With DFT-r2SCAN, we obtain for Fe on Ga's site with added H near the interface of amorphous SiO₂ on amorphous InGaZnO₄ (model 2) (in the amorphous InGaZnO₄, 4.1 Å away from interface 1) (remark: one site in one model; an unsure charge correction; not checked against measurements) a binding energy (positive if bound) relative to interstitial H 5.0 Å into the amorphous InGaZnO4 (Fermi level at the VBM of amorphous InGaZnO4) of 0.46 eV.